Compound	Symmetry	System	Method	Remark	Result
intermetallic Y2Pt2In3	#12	-	v2-sregTM	-	calculated electronic band gap 0.00 eV
full-Heusler AlFeCo2	-	Ir-for-Co substitution, sublattice concentration 1/16	DFT-HSE06	-	substitution energy -1.24 eV
intermetallic TaNb3W3Mo	#160	neutral Mo antisite on the Nb site (next to 6 Nb and 2 W), pure-element reservoirs, 32-atom supercell	DFT-HSE06	doubtful: it includes the strain energy of another functional's geometry	formation energy E_f -0.29 eV
RhPtSi	F-43m	neutral Pt-on-Rh antisite, 48-atom cell, from the pure elements	DFT (LDA)	-	formation energy E_f -0.06 eV
rubidium potassium iron selenide RbKFe2Se4	#5	-	WC	-	highest spin magnetic moment among all atomic sites 3.081 Bohr magnetons
(100) GaIn4As2Sb3 surface	#44	8.9 Å thin film	rVV10	-	valence band maximum below the vacuum level 4.68 eV
hafnium gallium sulfide HfGaS	#129	neutral missing Ga atom, 24-atom supercell	DFT-r2SCAN	-	average nearest-neighbor outward relaxation at the defect site -0.143 Å; maximum host-atom displacement 0.143 Å
Nb6WPt	I4/mmm	neutral Nb vacancy (14-fold site), 32-atom cell, from the pure elements	DFT-HSE06	doubtful: it includes the strain energy of another functional's geometry	formation energy E_f 3.72 eV
AcNaPo2	#166	-	PET-MAD-S 1.6 (machine-learned potential)	-	cell volume per atom 38.5 Å³ per atom
(100) intermetallic FeIr2 surface	#12	14.0 Å thin film	DFT-PBEsol	not the ground state	work function Φ 5.20 eV
Cu2MgSiS4	#121	-	DFT-PBEsol	-	heat of formation -0.75 eV per atom
Ti3Pt2PdZn2Al	Amm2	Mn substituting for Ti (site 1 of 2), 11.1% Mn	HISS	-	spin polarization P close to the Fermi level -10.14 %; M_tot per cell 2.498 Bohr magnetons; highest spin magnetic moment among all atomic sites 4.433 Bohr magnetons
(010) intermetallic TiNi5 surface	#65	15.8 Å thin film	DFT-r2SCAN	-	surface energy γ 2.34 J m-2
titanium niobium carbide TiNb4C4	#87	O-for-C substitution, sublattice concentration 1/16	DFT-PBEsol	-	substitution energy -2.19 eV
cobalt manganese sulfide CoMnS3	#11	(010) surface plane, 9.8 Å thin film	MACE-MPA-0 (machine-learned potential)	-	surface energy γ 0.54 J m-2
Sc3GeN2	#194	C-for-N substitution, sublattice concentration 1/12	DFT-HSE06	-	substitution energy 2.40 eV
B3 BeSe	-	-	DFT-PBEsol	-	cell volume per atom 16.9 Å³ per atom
chromium iron antimonide CrFe3Sb4	#164	-	TM	-	density of states within about 0.2 eV of the Fermi energy 0.756 states/eV per atom; spin polarization P close to the Fermi level -15.20 %; highest spin magnetic moment among all atomic sites 2.673 Bohr magnetons
tetragonal FeSi2	-	Sb-for-Si substitution, sublattice concentration 1/36	OFR2	-	density of states within about 0.4 eV of the Fermi energy 0.454 states/eV per atom
(001) intermetallic Nb8Fe surface	#69	6.8 Å thin film	DFT-r2SCAN	doubtful: it includes the strain energy of another functional's geometry	surface energy γ 2.26 J m-2
HgCu2GeS3Se	#8	I-for-Se substitution, sublattice concentration 1/4	DFT-PBEsol	doubtful	substitution energy 0.77 eV
NaPrO2	I41/amd	(001) surface, 5.4 Å film	DFT-r2SCAN	-	valence band maximum below the vacuum level 2.28 eV
(11-20) intermetallic MoRhCo2 surface	#156	4.0 Å thin film	DFT-HSE06	-	work function Φ 4.26 eV
PtTiSe3Te	#156	-	PBEsol+DMFT	-	highest long-lived on-site d-electron moment in the paramagnetic (PM) phase 0.177 Bohr magnetons; max. d-shell μ_inst 1.472 Bohr magnetons